Calculations on InAs (F-43m) with 6.25% of the In atoms replaced by Pb (1.1×10²¹ cm⁻³) (periodic array of neutral dopants, at the undoped r2SCAN+rVV10 lattice, no spin-orbit coupling) with HSE06 on r2SCAN geometries (remark: not checked against measurements; its carriers are neither clearly free nor bound) yield a dopant scattering potential for electrons (rms matrix element times cell volume, between states 1.03 Å⁻¹ apart and 1.19 eV from the band edge) of 190 eV Å³.

Calculations on AlAs (F-43m) with 6.25% of the As atoms replaced by Te (1.4×10²¹ cm⁻³) (periodic array of neutral dopants, at the undoped r2SCAN lattice, no spin-orbit coupling) with TASK on r2SCAN geometries (remark: not checked against measurements) yield a dopant scattering potential for electrons (rms matrix element times cell volume, between states 1.11 Å⁻¹ apart and 0.00 eV from the band edge) of 96 eV Å³.

With r²SCAN, we obtain for InGaZnO$_4$:La (R3m, 11.1% substitution on the Ga site, [La] = 1.4×10²¹ cm⁻³) (crystal with Ga and Zn in separate layers, periodic array of neutral dopants, at the undoped r2SCAN lattice, no spin-orbit coupling) (remark: not checked against measurements) a dopant scattering potential for electrons (rms matrix element times cell volume, between states 0.73 Å⁻¹ apart and 1.51 eV from the band edge) of 55 eV Å³.

Calculations on heavily S-doped ZnO (P6₃mc) at a doping level of 5.9×10²⁰ cm⁻³ (1.39% of O replaced) (periodic array of neutral dopants, at the undoped r2SCAN lattice, no spin-orbit coupling) with TASK on r2SCAN geometries (remark: not checked against measurements) yield a dopant scattering potential for electrons (rms matrix element times cell volume, between states 0.40 Å⁻¹ apart and 0.54 eV from the band edge) of 57 eV Å³.

With r²SCAN, we obtain for Zn$_2$SnO$_4$ (P$_{4122}$) with In replacing 6.25% of the Zn atoms, i.e. 1.5×10²¹ In atoms per cm³ (periodic array of neutral dopants, site beside 6 O, at the undoped r2SCAN lattice, site symmetry 2, no spin-orbit coupling) (remark: not checked against measurements; another form is close in energy, and other methods may prefer it) a dopant scattering potential for electrons (rms matrix element times cell volume, between states 0.81 Å⁻¹ apart and 1.69 eV from the band edge) of 35 eV Å³.

Calculations on Mo_Ga-doped α-Ga$_2$O$_3$ (R-3c) at 6.25% Ga-site occupancy (2.6×10^21 cm^-3) (periodic array of neutral dopants, at the undoped r2SCAN lattice, no spin-orbit coupling) with HSE06 on r2SCAN geometries (remark: not checked against measurements) yield a dopant scattering potential for electrons (rms matrix element times cell volume, between states 0.86 Å⁻¹ apart and 1.91 eV from the band edge) of 13 eV Å³.

Calculations on AlP (F-43m) with S on 6.25% of the P sites (1.5×10²¹ cm⁻³) (periodic array of neutral dopants, at the undoped r2SCAN lattice, no spin-orbit coupling) with HSE06 on r2SCAN geometries (remark: not checked against measurements) yield a dopant scattering potential for electrons (rms matrix element times cell volume, between states 1.15 Å⁻¹ apart and 0.00 eV from the band edge) of 49 eV Å³.